Computed values

Compound & System & Method & Remark & Base-10 logarithm of the uptake rate on Ru(0001) relative to SiOCH at 250 °C & Base-10 logarithm of the uptake rate on Ru(0001) relative to SiOCH at 350 °C \\
\hline
adsorbate-free Ru(0001) against model SiOCH (methylated a-SiO$_{2}$, 2.8 Si-bound CH$_{3}$ and 1.4 OH per square nanometre) & initial uptake of bis(ethylcyclopentadienyl)ruthenium after the inhibitor aniline (100 Pa; a layer with a one-molecule gap in each cell wherever it stays), gas-phase precursor at a pressure of 10 Pa & transition-state theory on optB88-vdW//r2SCAN+rVV10 (no better than guessing on published processes) & r2SCAN+rVV10 missed its lab check on sticking probabilities; first steps on ideal surfaces, not a film's selectivity; one patch of a glass that a learned potential made; the slab may have a lower form; this approach missed its lab check on selectivity; uptake on Ru(0001) may be too high; uptake on SiOCH is rough & 14.7 & 12.4 \\